{"compound": "As vacancy in the interfacial region between Al₂O₃ and the Ga-terminated GaAs(001) substrate", "system": "1.7 Å below interface 1 on the GaAs side, top Al₂O₃/cation-terminated GaAs(001) interface", "method": "DFT-r2SCAN", "remark": "one site in one model; one charge is only metastable; includes a wider rearrangement of the stack; the same calculation in HSE06 missed its lab check", "E(+3/+1) − E_V, with E_V of GaAs [eV]": -0.24, "E(+2/+1) − E_V, with E_V of GaAs [eV]": -0.82}